According to r²SCAN, Al5Ge in Cmmm, no. 65 has a transition temperature T_c calculated with μ* set to 0.10 of 5.8 K and a transition temperature T_c calculated with μ* set to 0.16 of 2.9 K.

According to r²SCAN, Sc2MgRh4Ga in P4/mmm, no. 123 has a transition temperature T_c calculated with μ* set to 0.10 of 0.00 K and a transition temperature T_c calculated with μ* set to 0.16 of 0.00 K.

According to r²SCAN, InTi4N2S in P-6m2 has a transition temperature T_c calculated with μ* set to 0.10 of 1.8 K and a transition temperature T_c calculated with μ* set to 0.16 of 0.30 K.

According to r²SCAN, LaNiCu4 in P-6m2 has a transition temperature T_c calculated with μ* set to 0.10 of 0.00 K and a transition temperature T_c calculated with μ* set to 0.16 of 0.00 K.